[mBEEF] Ag5Al (P4/mmm), neutral Ag vacancy (site 3 of 3), 24-atom cell, Ag-rich (remark: doubtful: it includes the strain energy of another functional's geometry): formation energy = 0.67 eV
[hybrid DFT (HSE06)] ZrTi3C3N (R3m, no. 160), neutral vacancy on the zirconium sublattice, 32-atom cell, from the pure elements (remark: doubtful: it includes the strain energy of another functional's geometry): formation energy = 7.00 eV
[hybrid DFT (HSE06)] HfNiZn11 (P-1, no. 2), neutral oxygen in an interstitial position, 26-atom cell, from the pure elements (remark: doubtful: it includes the strain energy of another functional's geometry): formation energy = -1.04 eV
[AM05] V3N2 (R-3c, no. 167), neutral nitrogen self-interstitial, 40-atom cell, V-rich (remark: doubtful: it includes the strain energy of another functional's geometry): formation energy = 2.23 eV
[PET-OMat-S (machine-learned potential)] Cs3As (P63cm), neutral Cs vacancy (next to 4 As and 8 Cs), 24-atom cell, Cs-rich: formation energy = 0.37 eV
[mBEEF] Pd2SnSe3 (P-3), neutral Ne interstitial, 36-atom cell, from the pure elements (remark: doubtful: it includes the strain energy of another functional's geometry): formation energy = 1.55 eV
[hybrid DFT (HSE06)] Y2HfIr3 (P4/mmm, no. 123), neutral vacancy on the iridium sublattice (12-fold site), 24-atom cell, from the pure elements (remark: doubtful: it includes the strain energy of another functional's geometry): formation energy = 1.64 eV
[DFT (PBEsol)] Sc3Pd2Zn3 (P-62m), neutral Pd interstitial, 24-atom cell, from the pure elements: formation energy = -1.49 eV
[SG4] NbW3MoC5 (P3m1, no. 156), neutral vacancy on the carbon sublattice (site 2 of 5), 40-atom cell, from the pure elements (remark: doubtful: it includes the strain energy of another functional's geometry): formation energy = 2.54 eV
[mBEEF] V3Mo (Fm-3m, no. 225), neutral vacancy on the vanadium sublattice (next to 8 V), 32-atom cell, V-rich (remark: doubtful: it includes the strain energy of another functional's geometry): formation energy = 2.77 eV
[GAM] Ge13Si (R3, no. 146), neutral vacancy on the germanium sublattice (site 2 of 5), 42-atom cell, Si-rich (remark: doubtful: it includes the strain energy of another functional's geometry): formation energy = 1.96 eV
[r2SCAN+SOC] Ti3Ga2N (P4_132, no. 213), neutral vacancy on the titanium sublattice, 24-atom cell, from the pure elements: formation energy = 2.80 eV
[DFT (r2SCAN)] Ti5TaRu6 (Immm, no. 71), neutral tantalum antisite on the ruthenium site (next to 2 Ta and 6 Ti), 24-atom cell, from the pure elements: formation energy = 1.67 eV
[DFT (PBEsol)] Ba2PtPdGa6 (R-3m, no. 166), neutral vacancy on the platinum sublattice, 40-atom cell, from the pure elements: formation energy = 2.37 eV
[DFT (LDA)] HfTaC2 (R-3m, no. 166), neutral vacancy on the tantalum sublattice, 28-atom cell, from the pure elements (remark: doubtful: it includes the strain energy of another functional's geometry): formation energy = 7.02 eV
[hybrid DFT (HSE06)] Sr3Ca3As4P2 (P-62m, no. 189), neutral calcium antisite on the strontium site, 36-atom cell, from the pure elements (remark: doubtful: it includes the strain energy of another functional's geometry): formation energy = 0.02 eV